Calculated properties

- NaHgN3O6 in R3, no. 146: BEEF-vdW CBM effective mass 0.37 m_0
- Li3AgAl4O8 (lithium silver aluminum oxide) in R-3m, no. 166: HSE CBM effective mass 0.69 m_0
- hollandite-type MnO2: optPBE-vdW (remark: not the ground state; doubtful) CBM effective mass 2.64 m_0
- SrPtO3 (strontium platinum oxide) in Cmcm, no. 63: LDA CBM effective mass 1.23 m_0